{"formula": "cubic GaAs", "case": "rhodium on the gallium site, net spin 1 μB at charge +1 and 2 μB at charge 0", "xc": "HSE06", "remark": "the spin is unsure; such barriers missed their lab check, and real ones can be far lower", "Marcus electron-capture barrier, q = +1 [eV]": 1.23, "E_b (Marcus), hole capture, q = 0 [eV]": 0.10}
{"formula": "anatase TiO2", "sg": "I4_1/amd, No. 141", "case": "vanadium on the titanium site, net spin 1 μB at charge 0 and 2 μB at charge -1", "xc": "DD-r²SCAN", "remark": "the host also self-traps holes; such barriers missed their lab check, and real ones can be far lower", "E_b (Marcus), hole capture, q = -1 [eV]": 1.09}
{"formula": "rocksalt MgO", "case": "iron on the magnesium site, net spin 5 μB at charge +1 and 4 μB at charge 0", "xc": "DD-r²SCAN", "remark": "the carrier changes its orbital on the way; such barriers missed their lab check, and real ones can be far lower", "Marcus electron-capture barrier, q = +1 [eV]": 1.87, "classical hole-capture energy barrier from the crossing of the configuration-coordinate curves, initial charge 0 [eV]": 1.68, "E_b (Marcus), hole capture, q = 0 [eV]": 1.48}
{"formula": "c-In2O3", "case": "pair made of a vacant indium site and gallium on the indium site, on the In site with 6 O neighbours at a mean 2.19 Å and the In site with 6 O neighbours at a mean 2.19 Å, net spin 3 μB at charge +2 and 2 μB at charge +1", "xc": "HISS", "remark": "the same atoms are lower as another defect; such barriers missed their lab check, and real ones can be far lower", "Marcus electron-capture barrier, q = +2 [eV]": 0.30}
{"formula": "InGaZnO4", "sg": "P2/m", "case": "W on In's site next to interstitial F, with its cations ordered, on the In site with 6 O neighbours at a mean 2.19 Å, net spin 0 μB at charge +2 and 1 μB at charge +1, in a metastable form at charge +1", "xc": "r2SCAN", "remark": "from an extrapolated curve; such barriers missed their lab check, and real ones can be far lower", "Marcus electron-capture barrier, q = +2 [eV]": 0.11, "E_b (Marcus), hole capture, q = +1 [eV]": 0.12}
{"formula": "hexagonal GaN", "case": "pair made of indium on the gallium site and iron on the gallium site, net spin 4 μB at charge +1 and 5 μB at charge 0", "xc": "r2SCAN", "remark": "from an extrapolated curve; such barriers missed their lab check, and real ones can be far lower", "E_b (Marcus), hole capture, q = 0 [eV]": 0.06}
{"formula": "tetragonal SrTiO3", "sg": "I4/mcm", "case": "vacancy of Ti, net spin 1 μB at charge -1 and 0 μB at charge -2, in a metastable form at charge -1", "xc": "DD-r²SCAN", "remark": "one charge is never the lowest (negative U); depends on the cell's size; may include a distortion of the host itself; from an extrapolated curve; such barriers missed their lab check, and real ones can be far lower", "Marcus electron-capture barrier, q = -1 [eV]": 0.33, "classical hole-capture energy barrier from the crossing of the configuration-coordinate curves, initial charge -2 [eV]": 0.10, "E_b (Marcus), hole capture, q = -2 [eV]": 0.12}
{"formula": "4H-SiC", "case": "pair made of a vacant carbon site and phosphorus on the carbon site, on the hexagonal site of C and the quasi-cubic site of C, net spin 1 μB at charge +2 and 0 μB at charge +1, in a metastable form at charge +2", "xc": "DD-r²SCAN", "remark": "such barriers missed their lab check, and real ones can be far lower", "Marcus electron-capture barrier, q = +2 [eV]": 1.17, "classical hole-capture energy barrier from the crossing of the configuration-coordinate curves, initial charge +1 [eV]": 0.15, "E_b (Marcus), hole capture, q = +1 [eV]": 0.13}